Calculations on gaseous ZnMeF (name: fluoro(methyl)zinc) with PBE0-D3(BJ)//ωB97X-D3(BJ) (remark: not checked against measurements; the ion is at best metastable; a dipole-bound anion wouldn't show in this basis) yield an adiabatic electron affinity of 0.01 eV.

Calculations on gaseous TaCl3(dmae) (name: trichloro(2-dimethylaminoethoxo)tantalum) with ωB97M-V//ωB97X-D3(BJ) (remark: not checked against measurements) yield an adiabatic electron affinity of 1.03 eV.